{"compound": "rhodium aluminum sulfide (RhAl3S6)", "space_group": "R-3, rhombohedral", "method": "vdW-DF2", "formation energy per atom [eV per atom]": -1.01}
{"compound": "wurtzite InP", "system": "(10-10) plane strained biaxially by -3%", "method": "r²SCAN", "E_strain [meV/atom]": 19.63, "direction-averaged in-plane stress σ_ip (positive for tension) [GPa]": -4.144}
{"compound": "CrVMoWC2", "space_group": "P4mm, tetragonal", "method": "HSE06", "elastic tensor component C33 [GPa]": 551.8, "elastic tensor component C44 [GPa]": 155.9, "Poisson's ratio (Voigt–Reuss–Hill average)": 0.258, "longitudinal sound speed in the polycrystalline material [km s⁻¹]": 7.563, "polycrystalline transverse sound velocity [km s⁻¹]": 4.322, "θ_D from the mean sound velocity [K]": 646.2}
{"compound": "NiN", "space_group": "F-43m", "method": "PBEsol", "remark": "without LO-TO splitting", "highest Γ-point phonon frequency [cm^-1]": 556}
{"compound": "SnCdCu2SSe3", "space_group": "Cm, monoclinic", "system": "uniaxial strain ∥ [010]: +3%", "method": "PBEsol", "remark": "without LO-TO splitting", "highest Γ-point phonon frequency [cm^-1]": 305}
{"compound": "BN", "space_group": "F-43m", "system": "+0.8% biaxial strain in the (110) plane", "method": "LDA", "computed band gap [eV]": 4.28, "expt.": "unstrained BN (zincblende, F-43m): band gap 6.4 eV (300 K)"}
{"compound": "cesium copper oxide (CsCuO2)", "space_group": "Cmcm, orthorhombic", "method": "PET-OMAD-S (machine-learned potential)", "orientation-averaged phonon thermal conductivity at 300 K [W/(m·K)]": 3.283, "lattice thermal conductivity (κ_xx + κ_yy + κ_zz)/3 at 300 K with one isotope per element [W/(m·K)]": 3.308}
{"compound": "rubidium silver chloride (RbAg2Cl3)", "space_group": "Immm, orthorhombic", "method": "SevenNet-l3i5 (machine-learned potential)", "formation energy per atom [eV per atom]": -0.99}